First-principles data

compound	symmetry	case	functional	remark	calculated bandgap [eV]	lab value
TiTaNbRu3	P4mm	(110) surface, 8.6 Å film	DFT-PBEsol	-	0.00	-
yttrium indium selenide YInSe2	R3m, No. 160	-	DFT-HSE06	-	1.13	-
intermetallic Mg5Sn2	Ibam, No. 72	(010) surface, 14.1 Å film	DFT-HSE06	-	0.00	-
MgPb3S4	R-3m	(11-20) surface, 6.1 Å film	HISS	-	1.03	-
intermetallic TiHf6Zr2	Amm2, No. 38	-	DFT-PBEsol	-	0.00	-
Ca2Pb	Pnma	(100) surface, 18.4 Å film	DFT (LDA)	doubtful: the gap is so narrow that the bands may be crossed or inverted	0.14	bulk Ca2Pb (PbCl2 type, Pnma): band gap 0.46 eV
intermetallic V4Mo	-	thin film exposing the (0001) face, about 9 Å thick ({111} on the underlying cubic axes), with Ta for the outermost V	HSEsol	-	0.00	-
tantalum rhodium phosphide TaRhP	Pnma, No. 62	(001) surface, 10.7 Å film	DFT-HSE06	-	0.00	bulk TaRhP (C37 (Co2Si type), Pnma): band gap 0 eV (a metal, no gap)
intermetallic Mg4Au2Sn	R-3m, No. 166	(0001) surface, 7.7 Å film	WC	-	0.00	-
potassium praseodymium telluride KPrTe2	R-3m, No. 166	(11-20) surface, 4.6 Å film	HSE06+SOC	-	2.63	-
Ca2MgAsBi	Cmc2_1, No. 36	-	GW (G₀W₀@HSE06)	-	1.66	-
MgGeAsP	I2_12_12_1, No. 24	-	MS2	-	1.66	-
barium gallium germanide BaGa2Ge2	I4/mmm, No. 139	(100) surface, 17.8 Å film	r2SCAN+D3(BJ)-ATM	-	0.00	-
zirconium nickel copper silicide ZrNiCuSi2	I-4m2, No. 119	-	DFT-r2SCAN	-	0.00	-
intermetallic Sr2Ir	-	thin film exposing the (110) face, about 8 Å thick, with Rh for the outermost Ir	DFT-HSE06	-	0.00	-
scandium telluride Sc2Te3	R-3c, No. 167	-	WC	-	0.32	-
HfNb6Mo2	-	(001) film, about 9 Å thick (on the ordered crystal's own axes), with V for the outermost Nb	DFT-PBEsol	-	0.00	-
RbAgO2	C2/c	-	DFT-HSE06	-	2.97	-
barium iridium germanide BaIr4Ge6	I-42m, No. 121	(001) surface, 13.4 Å film	DFT-r2SCAN	-	0.00	-
intermetallic Mo6Ag	Fmmm, No. 69	(010) surface, 6.6 Å film	DFT-PBEsol	-	0.00	-
SrPbSe2	P4/mmm	(110) surface, 18.4 Å film	DFT-HSE06	-	1.66	-
Sr3SeTeS	C2/m, No. 12	-	MS1	-	2.44	-
Cu2Tl2GeTe4	Fmm2, No. 42	(110) surface, 4.1 Å film	DFT-HSE06	-	1.20	-
Ca2FeReO6	P21/c	(010) surface, 11.1 Å film	DFT-r2SCAN	doubtful	0.00	bulk Ca2FeReO6 (monoclinic double perovskite, P21/c): band gap 0.05 eV (approximate, below 150 K, photoelectron spectroscopy)
vanadium molybdenum fluoride VMoF6	R-3, No. 148	-	DFT-HSE06	-	2.50	-
tetragonal CaCl2	-	(101) surface, 3.5 Å film	DFT-HSE06	-	5.63	bulk CaCl2 (Pnnm): band gap 10.5 eV (single crystal, XPS and quantum yield)
silver bismuth fluoride AgBiF4	I4_1md, No. 109	-	DFT-HSE06	-	4.75	-
intermetallic Au3AgZn4	R-3m, No. 166	(11-20) surface, 4.4 Å film	WC	-	0.00	-
intermetallic Ca3Mg2In3	Immm, No. 71	-	DFT-HSE06	-	0.00	-
intermetallic ZrAu2Al	P6_3/mmc, No. 194	(10-10) surface, 3.8 Å film	DFT-PBEsol	-	0.00	-
VCs3O2S2	Imm2, No. 44	(100) surface, 9.8 Å film	DFT-PBEsol	-	1.90	-
Ca2CdO3	P-3m1	(10-10) surface, 11.7 Å film	HSEsol	-	1.84	-